Relaxed structures from a DFT study of interstitial F at the 90° Shockley partial in Ge (Fd-3m)

They can include metastable forms and reference structures, such as a clean host or a free molecule. Learned potentials proposed many of the starting structures, and made any amorphous part.

The defect in the dipole's cell (FGe576, charge -1), relaxed in r2SCAN:
577
Lattice="19.6666 -19.7399 -0.006 21.9507 19.7399 -0.0039 0 0 16.0607" pbc="T T T"
Ge 17.184 -13.559 0.048
Ge 24.105 -13.557 0.039
Ge 19.495 -12.737 0.038
Ge 26.372 -12.686 0.028
Ge 12.453 -10.288 0.034
Ge 19.463 -10.275 -0.007
Ge 14.792 -9.45 -0.002
Ge 10.131 -6.041 0.05
Ge 32.073 6.027 0.045
Ge 34.403 6.947 0.047
Ge 27.413 9.457 -0.004
Ge 29.754 10.289 0.03
Ge 15.838 12.696 0.033
Ge 22.711 12.747 0.038
Ge 18.104 13.568 0.041
Ge 25.023 13.569 0.048
Ge 21.936 -16.854 0.1
Ge 17.289 -16.021 0.094
Ge 7.799 -6.947 0.055
Ge 10.119 -3.518 0.072
Ge 33.166 -3.012 0.101
Ge 5.274 -2.868 0.115
Ge 36.935 2.879 0.1
Ge 9.039 3.03 0.116
Ge 32.069 3.5 0.053
Ge 4.539 3.73 0.101
Ge 18.005 16.02 0.096
Ge 24.918 16.031 0.093
Ge 20.273 16.867 0.102
Ge 39.623 -0.411 0.193
Ge 2.584 0.424 0.202
Ge 37.267 0.416 0.248
Ge 4.939 -0.407 0.269
Ge 32.704 -0.626 0.492
Ge 9.485 0.651 0.548
Ge 30.316 -0.654 1.464
Ge 11.86 0.668 1.491
Ge 16.444 -0.414 1.763
Ge 23.37 -0.402 1.842
Ge 18.804 0.413 1.827
Ge 25.713 0.43 1.793
Ge 29.776 -10.222 1.935
Ge 32.089 -7.089 1.931
Ge 25.231 -6.986 1.94
Ge 20.663 -6.162 1.942
Ge 27.531 -6.181 1.917
Ge 20.774 -3.7 1.901
Ge 27.592 -3.743 1.876
Ge 13.729 -3.629 1.898
Ge 29.906 -3.036 1.858
Ge 16.132 -2.864 1.892
Ge 23.105 -2.857 1.891
Ge 19.098 2.865 1.888
Ge 26.068 2.878 1.897
Ge 12.306 3.049 1.863
Ge 21.431 3.708 1.899
Ge 28.471 3.651 1.888
Ge 14.619 3.755 1.876
Ge 14.678 6.194 1.917
Ge 21.543 6.171 1.941
Ge 16.98 6.996 1.941
Ge 10.121 7.103 1.936
Ge 12.434 10.237 1.941
Ge 15.993 -12.747 2.049
Ge 22.956 -12.73 2.041
Ge 15.97 -10.273 2.01
Ge 22.918 -10.274 1.994
Ge 18.299 -9.454 1.996
Ge 11.287 -9.424 2.042
Ge 25.209 -9.431 1.981
Ge 18.334 -6.989 1.952
Ge 11.303 -6.913 2.045
Ge 34.359 -6.242 2.037
Ge 13.662 -6.115 1.959
Ge 28.537 6.129 1.964
Ge 7.85 6.258 2.047
Ge 30.902 6.917 2.035
Ge 23.874 6.998 1.951
Ge 17.001 9.441 1.984
Ge 30.918 9.427 2.04
Ge 23.908 9.463 1.996
Ge 19.291 10.285 1.995
Ge 26.237 10.282 2.009
Ge 19.253 12.741 2.042
Ge 26.212 12.755 2.049
Ge 18.482 -16.847 2.109
Ge 20.772 -16.017 2.101
Ge 13.668 -13.591 2.063
Ge 20.663 -13.561 2.051
Ge 6.587 -6.145 2.068
Ge 34.297 -3.81 2.094
Ge 6.507 -3.67 2.108
Ge 36.52 -2.883 2.106
Ge 8.826 -2.768 2.119
Ge 33.375 2.777 2.1
Ge 5.688 2.897 2.119
Ge 35.698 3.673 2.095
Ge 7.909 3.827 2.111
Ge 21.545 13.573 2.052
Ge 21.438 16.03 2.101
Ge 23.728 16.86 2.11
Ge 1.471 -0.416 2.203
Ge 40.74 0.429 2.192
Ge 36.149 -0.43 2.279
Ge 6.05 0.445 2.299
Ge 33.761 0.329 2.445
Ge 8.429 -0.324 2.485
Ge 12.926 -0.311 3.574
Ge 29.281 0.32 3.562
Ge 26.877 -0.411 3.748
Ge 15.324 0.425 3.746
Ge 19.914 -0.418 3.847
Ge 28.631 -9.441 3.946
Ge 28.633 -7.023 3.928
Ge 30.949 -6.321 3.927
Ge 24.118 -6.144 3.942
Ge 30.95 -3.92 3.892
Ge 17.281 -3.699 3.907
Ge 24.222 -3.685 3.9
Ge 19.64 -2.874 3.905
Ge 26.54 -2.859 3.875
Ge 12.558 -2.761 3.897
Ge 22.26 0.43 3.852
Ge 29.638 2.775 3.886
Ge 15.668 2.871 3.875
Ge 22.559 2.884 3.906
Ge 17.987 3.695 3.899
Ge 24.919 3.71 3.908
Ge 11.257 3.933 3.896
Ge 18.092 6.153 3.942
Ge 11.262 6.335 3.931
Ge 13.578 7.036 3.931
Ge 26.372 -12.687 4.044
Ge 12.454 -10.285 4.049
Ge 19.463 -10.274 4.008
Ge 26.341 -10.253 3.993
Ge 14.793 -9.45 4.013
Ge 21.775 -9.445 3.996
Ge 14.824 -6.965 3.971
Ge 21.807 -6.984 3.954
Ge 17.177 -6.165 3.955
Ge 25.027 6.177 3.957
Ge 20.402 6.995 3.953
Ge 27.38 6.982 3.972
Ge 13.58 9.454 3.95
Ge 20.434 9.455 3.997
Ge 27.411 9.463 4.015
Ge 15.87 10.267 3.995
Ge 22.745 10.285 4.008
Ge 29.753 10.29 4.046
Ge 15.836 12.701 4.044
Ge 21.938 -16.854 4.116
Ge 17.287 -16.02 4.106
Ge 17.184 -13.558 4.063
Ge 24.106 -13.557 4.055
Ge 19.496 -12.736 4.052
Ge 7.799 -6.945 4.071
Ge 10.131 -6.041 4.065
Ge 10.119 -3.518 4.087
Ge 33.17 -3.017 4.117
Ge 5.276 -2.867 4.129
Ge 36.931 2.878 4.118
Ge 9.038 3.03 4.131
Ge 32.085 3.522 4.073
Ge 4.54 3.73 4.116
Ge 32.073 6.046 4.057
Ge 34.406 6.95 4.062
Ge 22.712 12.747 4.052
Ge 18.104 13.57 4.055
Ge 25.023 13.57 4.062
Ge 18.001 16.024 4.109
Ge 24.92 16.031 4.107
Ge 20.272 16.867 4.116
Ge 39.622 -0.411 4.204
Ge 2.587 0.425 4.216
Ge 4.941 -0.407 4.283
Ge 37.264 0.417 4.265
Ge 32.719 -0.637 4.538
Ge 9.485 0.652 4.564
Ge 30.343 -0.651 5.498
Ge 11.86 0.668 5.507
Ge 16.44 -0.414 5.781
Ge 23.399 -0.402 5.843
Ge 18.798 0.414 5.846
Ge 25.762 0.424 5.784
Ge 32.089 -7.088 5.947
Ge 27.533 -6.179 5.932
Ge 20.778 -3.698 5.916
Ge 27.592 -3.738 5.892
Ge 13.728 -3.629 5.914
Ge 29.907 -3.034 5.877
Ge 16.131 -2.864 5.908
Ge 23.111 -2.855 5.905
Ge 19.095 2.866 5.905
Ge 26.074 2.875 5.906
Ge 12.306 3.049 5.878
Ge 28.48 3.638 5.909
Ge 21.427 3.71 5.916
Ge 14.619 3.755 5.892
Ge 14.678 6.194 5.934
Ge 15.971 -10.272 6.026
Ge 22.919 -10.273 6.009
Ge 29.777 -10.223 5.951
Ge 18.301 -9.453 6.011
Ge 25.21 -9.43 5.996
Ge 18.336 -6.988 5.968
Ge 25.232 -6.984 5.955
Ge 20.666 -6.161 5.957
Ge 13.662 -6.115 5.974
Ge 28.543 6.124 5.971
Ge 21.541 6.173 5.957
Ge 16.98 6.996 5.954
Ge 23.871 7 5.968
Ge 10.121 7.103 5.952
Ge 17.001 9.44 5.995
Ge 23.906 9.466 6.012
Ge 12.434 10.238 5.956
Ge 19.292 10.286 6.009
Ge 26.234 10.289 6.025
Ge 18.481 -16.846 6.122
Ge 20.772 -16.017 6.114
Ge 13.668 -13.587 6.081
Ge 20.664 -13.56 6.066
Ge 15.994 -12.745 6.065
Ge 22.956 -12.729 6.056
Ge 11.288 -9.424 6.058
Ge 11.303 -6.913 6.06
Ge 34.361 -6.245 6.052
Ge 6.586 -6.143 6.083
Ge 34.298 -3.812 6.114
Ge 6.506 -3.668 6.123
Ge 36.522 -2.884 6.123
Ge 8.825 -2.767 6.135
Ge 33.378 2.776 6.122
Ge 5.688 2.897 6.135
Ge 35.699 3.677 6.113
Ge 7.909 3.827 6.127
Ge 7.85 6.258 6.063
Ge 30.904 6.918 6.054
Ge 30.918 9.429 6.055
Ge 19.254 12.741 6.055
Ge 26.21 12.76 6.065
Ge 21.547 13.572 6.066
Ge 21.44 16.029 6.113
Ge 23.73 16.859 6.123
Ge 1.472 -0.416 6.215
Ge 40.743 0.43 6.202
Ge 36.161 -0.431 6.301
Ge 6.049 0.445 6.315
Ge 8.429 -0.324 6.501
Ge 33.777 0.332 6.479
Ge 12.924 -0.311 7.59
Ge 29.286 0.322 7.588
Ge 26.884 -0.41 7.768
Ge 15.321 0.425 7.762
Ge 28.633 -7.019 7.945
Ge 30.949 -6.318 7.943
Ge 30.953 -3.916 7.914
Ge 17.283 -3.698 7.921
Ge 24.226 -3.683 7.917
Ge 19.644 -2.873 7.919
Ge 26.546 -2.857 7.895
Ge 12.557 -2.761 7.913
Ge 19.926 -0.418 7.856
Ge 22.279 0.429 7.857
Ge 29.644 2.776 7.912
Ge 15.667 2.871 7.891
Ge 22.563 2.884 7.917
Ge 17.985 3.697 7.915
Ge 24.923 3.708 7.92
Ge 11.257 3.933 7.912
Ge 11.262 6.335 7.947
Ge 13.577 7.038 7.946
Ge 19.465 -10.273 8.024
Ge 26.341 -10.252 8.008
Ge 14.794 -9.449 8.029
Ge 21.776 -9.443 8.011
Ge 28.631 -9.439 7.961
Ge 14.825 -6.964 7.986
Ge 21.809 -6.983 7.97
Ge 17.179 -6.164 7.97
Ge 24.12 -6.142 7.959
Ge 18.091 6.156 7.958
Ge 25.029 6.175 7.969
Ge 20.402 6.996 7.97
Ge 27.382 6.981 7.981
Ge 13.579 9.457 7.967
Ge 20.434 9.456 8.012
Ge 27.411 9.463 8.025
Ge 15.872 10.26 8.007
Ge 22.745 10.285 8.025
Ge 21.937 -16.854 8.13
Ge 17.29 -16.018 8.121
Ge 17.186 -13.557 8.079
Ge 24.106 -13.556 8.07
Ge 19.498 -12.735 8.067
Ge 26.372 -12.686 8.059
Ge 12.455 -10.283 8.065
Ge 7.798 -6.943 8.085
Ge 10.13 -6.04 8.08
Ge 10.118 -3.517 8.102
Ge 33.175 -3.017 8.136
Ge 5.275 -2.868 8.145
Ge 36.935 2.879 8.135
Ge 9.038 3.03 8.147
Ge 32.09 3.522 8.096
Ge 4.539 3.73 8.131
Ge 32.075 6.047 8.076
Ge 34.408 6.951 8.081
Ge 29.752 10.294 8.061
Ge 15.841 12.691 8.055
Ge 22.711 12.747 8.069
Ge 18.106 13.568 8.069
Ge 25.022 13.571 8.079
Ge 18.008 16.021 8.123
Ge 24.918 16.031 8.124
Ge 20.276 16.866 8.129
Ge 39.633 -0.411 8.215
Ge 2.584 0.425 8.231
Ge 4.938 -0.407 8.298
Ge 37.283 0.419 8.279
Ge 32.732 -0.636 8.564
Ge 9.484 0.652 8.58
Ge 30.353 -0.647 9.524
Ge 11.858 0.668 9.523
Ge 16.444 -0.414 9.793
Ge 25.763 0.426 9.804
Ge 27.535 -6.174 9.949
Ge 20.781 -3.697 9.931
Ge 27.6 -3.734 9.913
Ge 13.729 -3.628 9.928
Ge 29.916 -3.028 9.902
Ge 16.132 -2.863 9.922
Ge 23.115 -2.854 9.922
Ge 23.402 -0.401 9.857
Ge 18.804 0.414 9.856
Ge 19.098 2.866 9.918
Ge 26.076 2.878 9.919
Ge 12.306 3.049 9.894
Ge 21.432 3.709 9.93
Ge 28.476 3.651 9.927
Ge 14.618 3.755 9.907
Ge 14.678 6.194 9.949
Ge 15.973 -10.271 10.041
Ge 22.92 -10.272 10.024
Ge 29.776 -10.221 9.967
Ge 18.302 -9.452 10.026
Ge 25.211 -9.428 10.012
Ge 32.086 -7.081 9.967
Ge 18.337 -6.987 9.983
Ge 25.234 -6.982 9.971
Ge 20.668 -6.159 9.973
Ge 13.662 -6.113 9.989
Ge 28.541 6.131 9.98
Ge 21.543 6.171 9.972
Ge 16.979 6.998 9.972
Ge 23.875 6.997 9.983
Ge 10.12 7.104 9.967
Ge 17 9.442 10.013
Ge 23.907 9.463 10.027
Ge 12.432 10.243 9.973
Ge 19.291 10.285 10.025
Ge 26.237 10.281 10.04
Ge 18.481 -16.846 10.138
Ge 20.772 -16.017 10.129
Ge 13.672 -13.588 10.098
Ge 20.664 -13.56 10.082
Ge 15.996 -12.744 10.08
Ge 22.956 -12.728 10.071
Ge 11.288 -9.422 10.074
Ge 11.303 -6.912 10.075
Ge 34.366 -6.258 10.06
Ge 6.586 -6.145 10.1
Ge 34.315 -3.834 10.118
Ge 6.505 -3.67 10.139
Ge 36.529 -2.887 10.133
Ge 33.386 2.773 10.143
Ge 5.687 2.897 10.15
Ge 35.704 3.675 10.131
Ge 7.909 3.827 10.142
Ge 7.85 6.259 10.078
Ge 30.903 6.926 10.069
Ge 30.918 9.433 10.068
Ge 19.253 12.741 10.071
Ge 26.211 12.755 10.08
Ge 21.545 13.573 10.082
Ge 21.438 16.03 10.131
Ge 23.728 16.86 10.14
Ge 8.825 -2.768 10.15
Ge 1.47 -0.415 10.233
Ge 40.74 0.429 10.222
Ge 36.177 -0.431 10.305
Ge 6.048 0.445 10.331
Ge 8.428 -0.325 10.516
Ge 33.807 0.326 10.495
Ge 12.927 -0.311 11.605
Ge 29.273 0.348 11.584
Ge 26.886 -0.409 11.788
Ge 15.325 0.425 11.776
Ge 30.961 -3.893 11.947
Ge 17.283 -3.697 11.935
Ge 24.231 -3.682 11.934
Ge 19.643 -2.872 11.933
Ge 26.551 -2.856 11.917
Ge 12.558 -2.761 11.928
Ge 19.924 -0.418 11.869
Ge 22.276 0.428 11.87
Ge 29.653 2.792 11.918
Ge 15.669 2.871 11.906
Ge 22.566 2.882 11.933
Ge 17.987 3.696 11.93
Ge 24.928 3.703 11.938
Ge 11.256 3.934 11.926
Ge 19.465 -10.273 12.039
Ge 26.342 -10.25 12.024
Ge 14.796 -9.445 12.044
Ge 21.776 -9.443 12.027
Ge 28.631 -9.435 11.977
Ge 14.826 -6.962 12.001
Ge 21.81 -6.982 11.985
Ge 28.635 -7.015 11.963
Ge 30.945 -6.298 11.962
Ge 17.18 -6.163 11.984
Ge 24.12 -6.141 11.975
Ge 18.092 6.155 11.973
Ge 25.031 6.171 11.985
Ge 11.261 6.335 11.962
Ge 13.577 7.037 11.96
Ge 20.403 6.995 11.984
Ge 27.386 6.971 12.002
Ge 13.579 9.456 11.98
Ge 20.434 9.456 12.027
Ge 27.413 9.455 12.043
Ge 15.87 10.265 12.026
Ge 22.745 10.284 12.039
Ge 21.936 -16.854 12.146
Ge 17.288 -16.021 12.136
Ge 17.185 -13.558 12.095
Ge 24.106 -13.556 12.085
Ge 19.497 -12.735 12.083
Ge 26.372 -12.685 12.074
Ge 12.458 -10.28 12.08
Ge 7.798 -6.947 12.101
Ge 10.13 -6.041 12.096
Ge 10.118 -3.518 12.118
Ge 33.208 -3.039 12.133
Ge 32.095 3.538 12.107
Ge 4.539 3.731 12.147
Ge 32.083 6.052 12.08
Ge 34.412 6.958 12.096
Ge 29.753 10.289 12.078
Ge 15.837 12.698 12.077
Ge 22.71 12.747 12.084
Ge 18.105 13.568 12.085
Ge 25.022 13.569 12.094
Ge 18.005 16.019 12.14
Ge 24.918 16.03 12.139
Ge 20.273 16.867 12.146
Ge 5.274 -2.868 12.161
Ge 39.625 -0.411 12.236
Ge 2.583 0.425 12.248
Ge 36.933 2.878 12.158
Ge 9.038 3.03 12.162
Ge 4.938 -0.407 12.314
Ge 37.271 0.414 12.303
Ge 32.734 -0.683 12.515
Ge 9.485 0.651 12.594
Ge 11.86 0.668 13.537
Ge 30.385 -0.472 13.551
Ge 16.445 -0.414 13.808
Ge 25.753 0.419 13.825
Ge 20.777 -3.698 13.945
Ge 27.628 -3.719 13.93
Ge 13.729 -3.629 13.944
Ge 29.934 -2.951 13.922
Ge 16.132 -2.863 13.937
Ge 23.109 -2.856 13.935
Ge 23.395 -0.403 13.871
Ge 18.805 0.413 13.871
F 31.171 1.309 13.948
Ge 19.099 2.866 13.933
Ge 26.08 2.87 13.939
Ge 12.306 3.049 13.908
Ge 28.486 3.626 13.949
Ge 21.432 3.708 13.945
Ge 14.619 3.755 13.922
Ge 22.92 -10.272 14.04
Ge 29.776 -10.222 13.981
Ge 18.302 -9.451 14.041
Ge 25.211 -9.427 14.027
Ge 32.087 -7.085 13.975
Ge 18.337 -6.986 13.997
Ge 25.236 -6.98 13.987
Ge 20.666 -6.16 13.987
Ge 27.536 -6.163 13.965
Ge 13.662 -6.115 14.004
Ge 28.546 6.112 14.004
Ge 14.678 6.194 13.963
Ge 21.544 6.171 13.987
Ge 16.98 6.997 13.986
Ge 23.875 6.997 13.997
Ge 10.12 7.104 13.981
Ge 17 9.442 14.028
Ge 23.907 9.463 14.041
Ge 12.433 10.241 13.985
Ge 19.291 10.286 14.04
Ge 20.77 -16.017 14.145
Ge 13.676 -13.585 14.112
Ge 20.663 -13.56 14.097
Ge 15.997 -12.74 14.096
Ge 22.956 -12.729 14.086
Ge 15.974 -10.268 14.056
Ge 11.287 -9.424 14.089
Ge 11.303 -6.914 14.091
Ge 34.361 -6.249 14.087
Ge 6.587 -6.145 14.114
Ge 34.305 -3.821 14.147
Ge 33.38 2.766 14.145
Ge 35.694 3.682 14.148
Ge 7.85 6.258 14.093
Ge 30.908 6.911 14.083
Ge 30.92 9.423 14.086
Ge 26.237 10.282 14.055
Ge 19.252 12.741 14.087
Ge 26.211 12.755 14.095
Ge 21.545 13.573 14.097
Ge 21.437 16.03 14.146
Ge 18.48 -16.847 14.154
Ge 6.506 -3.67 14.154
Ge 36.527 -2.891 14.153
Ge 8.825 -2.768 14.165
Ge 1.469 -0.416 14.249
Ge 40.738 0.428 14.238
Ge 5.687 2.897 14.165
Ge 7.908 3.827 14.157
Ge 23.728 16.859 14.155
Ge 36.154 -0.444 14.329
Ge 6.048 0.445 14.346
Ge 8.428 -0.325 14.531
Ge 33.782 0.325 14.459
Ge 12.927 -0.311 15.62
Ge 29.157 0.287 15.632
Ge 26.806 -0.432 15.842
Ge 15.325 0.425 15.791
Ge 30.949 -3.919 15.93
Ge 24.213 -3.697 15.947
Ge 19.642 -2.874 15.948
Ge 26.524 -2.876 15.923
Ge 12.558 -2.761 15.943
Ge 19.923 -0.419 15.886
Ge 22.274 0.427 15.887
Ge 15.669 2.871 15.921
Ge 22.565 2.882 15.949
Ge 17.988 3.696 15.945
Ge 11.257 3.933 15.941
Ge 26.341 -10.252 16.038
Ge 21.773 -9.448 16.042
Ge 28.63 -9.438 15.991
Ge 14.824 -6.965 16.016
Ge 21.803 -6.989 16
Ge 28.634 -7.019 15.973
Ge 30.95 -6.319 15.973
Ge 17.178 -6.165 16
Ge 24.111 -6.151 15.989
Ge 17.282 -3.698 15.951
Ge 29.622 2.727 15.955
Ge 24.925 3.705 15.95
Ge 18.092 6.155 15.988
Ge 25.031 6.173 16
Ge 11.262 6.335 15.977
Ge 13.577 7.037 15.975
Ge 20.403 6.995 15.999
Ge 27.386 6.973 16.014
Ge 13.579 9.456 15.994
Ge 20.434 9.456 16.042
Ge 15.871 10.263 16.042
Ge 22.745 10.285 16.054
